DFT results

At the DFT (PBEsol) level, ScMnCl5 (#15) (ferromagnetic alignment) shows a volume of 27.3 Å³/atom.
At the mBEEF level, W6SeS3 (#38) shows a density of states within about 0.2 eV of the Fermi level of 0.682 states/eV per atom.
According to r2SCAN meta-GGA, Cs2ScAgF6 (Fm-3m) (remark: doubtful) has a hole mass (harmonic mean over directions) of 2.759 m_e.
According to DFT-LDA, TaCoNi2Si5 (#44) has a density of states within about 0.2 eV of the Fermi level of 0.317 states/eV per atom.